First-principles data

With PBEsol, we obtain for a neutral missing In atom in CuPt-ordered In$_{0.5}$Ga$_{0.5}$As (#160) (28-atom cell) a mean outward relaxation of the nearest neighbours around the defect of -0.425 angstrom and a maximum displacement of a host atom from its unrelaxed position of 0.508 angstrom.

Calculations on monoclinic CoNi$_{6}$ (#12) with PBEsol yield a total magnetic moment per atom of 0.77 Bohr magnetons per atom.

With PBE, we obtain for the (111) surface plane of cubic potassium sulphide (#225) (12.9 Å film) an electron affinity χ of 1.15 eV.

Calculations on neutral H in an interstitial position in germanium-I (54-atom cell) with PBEsol yield a maximum displacement of a host atom from its unrelaxed position of 0.440 angstrom.

Calculations on As incorporated on the C sublattice (site 1 of 3) in 6H-silicon carbide (#186) (1 in 24) with PBE (remark: doubtful: it includes the strain energy of another functional's geometry) yield a substitution energy of 4.21 eV.

With PW91, we obtain for Ge substituting for P in BaCuP (P63/mmc) (1 in 8) a near-Fermi-level density of states (DOS, window half-width ≈ 0.4 eV) of 0.280 states/eV per atom.

With PBEsol, we obtain for a neutral missing Ag atom (next to 8 Ag and 4 Sn) in tetragonal Ag$_{6}$InSn (#123) (32-atom cell, from the pure elements) (remark: doubtful) an E$_{form}$ of 0.57 eV.

Calculations on the (110) surface plane of tetragonal TiTaC$_{2}$ (#123) (6.6 Å film) with LDA yield a near-Fermi-level density of states (DOS, window half-width ≈ 0.2 eV) of 0.276 states/eV per atom.

With PBEsol, we obtain for the (010) surface plane of orthorhombic Cd$_{2}$ZnTe$_{3}$ (#44) (20.2 Å film) an ionization potential (IP) of 5.14 eV.

With PBEsol, we obtain for Mg3Pr (Fm-3m) (remark: not the ground state) a total magnetic moment per atom of 0.60 Bohr magnetons per atom.

Calculations on rhombohedral ordered Hg$_{0.4}$Zn$_{0.6}$S (#160) with Stillinger-Weber (force field) yield a polycrystalline shear modulus in the Voigt-Reuss-Hill approximation of 27.79 GPa, a Young's modulus E in the Hill approximation of 75.27 GPa, a Poisson's ratio (Hill) of 0.354, a longitudinal wave speed c$_{L}$ in a polycrystal of 4.620 km/s, a transverse wave speed c$_{T}$ in a polycrystalline solid of 2.195 km/s and an elastic-constant Debye temperature T$_{D}$ of 263.1 K.

Calculations on Si4Ge2CSn (P3m1) with r²SCAN (remark: doubtful: the cell and its end members may not have kept one structure) yield an E$_{mix}$ (ref. Si$_{4}$Ge$_{3}$Sn and Si$_{4}$C$_{3}$Sn, both P3m1) of 147.3 meV/atom.

Calculations on the (11$\bar{2}$0) surface plane of hexagonal VSnH (#187) (8.1 Å film) with revPBE (remark: doubtful: it includes the strain energy of another functional's geometry) yield a surface energy per unit area of 1.08 J m-2.

Calculations on the (110) surface plane of tetragonal Zr$_{2}$CN (#123) (9.2 Å film) with r²SCAN yield a near-Fermi-level density of states (DOS, window half-width ≈ 0.2 eV) of 0.174 states/eV per atom.

Calculations on O substituting for N (next to 2 Hf and 4 Ti) in HfTi5N6 (P-1) (1 in 12) with r²SCAN yield a near-Fermi-level density of states (DOS, window half-width ≈ 0.4 eV) of 0.398 states/eV per atom.

Calculations on the (110) surface plane of cubic CsKS (#216) (13.7 Å film) with r²SCAN yield an electron affinity χ of 1.13 eV.